When ordered Cd$_{0.5}$Zn$_{0.5}$Se$_{0.75}$Te$_{0.25}$ in C2, No. 5 is calculated with r²SCAN, the ΔE$_{f}$ is -0.73 eV atom⁻¹.